DFT results

## clean (111) facet of Cu, reaction HfCp2Cl2 → Hf(C5H5)2Cl* + Cl* (HfCp2Cl2 = dichlorobis(cyclopentadienyl)hafnium) at a full inhibitor layer of butanethiol (bound by BuSH → C4H9S* + ½ H2; 6.1 per nm²), less one molecule per cell,, 1.48 nm² surface unit cell, gas-phase pressure of 10 Pa
transition-state theory on optB88-vdW//r2SCAN+rVV10 results
remark: not checked against measurements; a surface atom is drawn up, over an unknown barrier; an unconfirmed saddle; its electronic state is in doubt; the inhibitors move aside, over an unknown barrier; with estimated vibrations
Arrhenius activation energy referenced to the adsorbed state at 250 °C: 2.24 eV
log k (base 10, k in s⁻¹) for the surface reaction from the adsorbed state at 250 °C: -9.0
log10 of the site-normalized forward reaction rate in s⁻¹ at 250 °C, treating the reaction as irreversible: -15.6

## reaction of [Ru(NH3)2(H2O)4]²⁺ with NH3 in water to give [Ru(NH3)3(H2O)3]²⁺ and H2O
r2SCAN-D4/SMD//B3LYP-D4 with 12 explicit outer waters results
remark: the same calculation in ωB97M-V/SMD missed its lab check; the method's mean absolute error on like measurements is 1.9 log units
log₁₀ K_bind (25 °C): 6.6

## OH-terminated amorphous Al2O3 (7.2 OH nm⁻²), reaction O-H* + Ru(EtCp)2 → O-Ru(EtCp)* + EtCpH (Ru(EtCp)2 = bis(ethylcyclopentadienyl)ruthenium) at a full inhibitor layer of acetylacetone (enol) (bound by Hacac + OH* → C5H7O2* + H2O; 3.6 per nm²), less one molecule per cell,, 1.11 nm² surface unit cell, gas-phase pressure of 10 Pa
transition-state theory on ωB97M-V//r2SCAN+rVV10 results
remark: not checked against measurements; an unconfirmed saddle; one patch of a glass that a learned potential made; the slab has a lower form; with estimated vibrations
Arrhenius activation energy referenced to the adsorbed state at 250 °C: 2.99 eV
log k (base 10, k in s⁻¹) for the surface reaction from the adsorbed state at 250 °C: -16.9
log10 of the rate constant of the reverse reaction in s⁻¹ at 250 °C: 11.2
log10 γ (γ = reaction probability per collision) at 250 °C: -27.9

## gaseous TiOF, name: fluorooxotitanium
PBE0-D3(BJ)//ωB97X-D3(BJ) results
remark: not checked against measurements; a ground state's spin is unsure
adiabatic EA: 1.45 eV
first VDE of the corresponding monoanion: 1.51 eV

## clean Si(001)-2×1, with its top three layers of Ge, reaction Si2H6(g) → SiH3* + SiH3* (dissociative adsorption; the two halves go to the two atoms of one dimer) at whichever two nearby dimer atoms give the lowest path (bare Ge and bare Ge), 2.36 nm² cell
r2SCAN+rVV10 results
ZPE correction to the activation barrier, relative to the adsorbed state: -0.05 eV
zero-point energy correction to the transition-state energy relative to the separated reactants: -0.04 eV
zero-point correction to E_ads before reaction: 0.01 eV
zero-point correction to ΔE_rxn, from the separated reactants to the product: 0.04 eV

## CoAl [Pm-3m], free-standing 0.42 nm diameter [111] nanowire, 6 atoms per repeat, as Al3Co3
GGA-PBEsol results
remark: this method missed its lab check on elements' work functions
WF: 4.27 eV

## Ti-doped tetragonal HfO2 (P42/nmc) with 6.25% of the cation sites substituted, -1% biaxial strain relative to the polar phase's (001) plane, lowest-energy orientation for this phase, one Hf30Ti2O64 SQS cell
r²SCAN results
remark: not checked against measurements; the tetragonal cell is distorted, and is tetragonal only on average
orientationally averaged ε_∞: 4.79

## the gas-phase reaction AlEt2Cl + H2O → AlEt2(OH) + HCl
ωB97M-V results
magnitude of the imaginary frequency at the transition state: 134 cm⁻¹
d(O-H) of the breaking bond in the transition state: 1.629 Å
d(Al-Cl) of the breaking bond in the transition state: 2.693 Å
R_TS(Cl-H) for bond formation: 1.353 Å
R_TS(Al-O) for bond formation: 1.774 Å

## gas-phase electron-impact dissociative ionization NiF(OH) + e⁻ → OH⁺ + NiF + 2e⁻
PBE0-D3(BJ)//ωB97X-D3(BJ) results
remark: not checked against measurements
thermodynamic threshold energy at 0 K: 17.10 eV

## single H atom inserted into amorphous Ru50Ta50, one cell, deepest site, neighbors: Ta (1.96 Å), Ta (1.96 Å), Ta (1.98 Å), Ta (1.98 Å), ZPE excluded
PBEsol on rescaled r2SCAN geometries results
remark: the same calculation in r2SCAN missed its lab check on diffusion barriers; a learned potential made the glass
solution energy E_sol at the lowest-energy site (per atom, referenced to H2 gas): -0.44 eV

## elementary step RhCl(PF3)2* + AlI3* → Rh(PF3)2* + AlClI3* on Al/Rh-terminated RhAl(110)
RPBE//rev-vdW-DF2 results
remark: this method puts whole depositions too far uphill
surface reaction energy ΔE, each adsorbate in its own cell: -0.66 eV

## amorphous In-Ga-Zn oxide (In:Ga:Zn = 3:1:1), Zn atom (with a share of the trapped electrons; neighbours O at 1.97, 1.98 and 2.12 Å; nearest metal Ga at 2.33 Å; 3.91 Å from the defect) at interstitial H (charge -1; as a hydroxyl; nearest metals In at 2.6 Å, In at 2.6 Å, In at 3.2 Å, Ga at 3.3 Å and Zn at 3.7 Å)
HSE06 ΔSCF on r2SCAN geometries results
remark: not checked against measurements; a learned potential made the glass; metals trap two of the electrons, and in HSE06 such forms are almost never as stable as charge +1; without the cell's charged background, about 0.2 eV higher per unit of positive charge
Zn 2p core-level binding energy shift relative to the Zn average in the defect-free film: -0.18 eV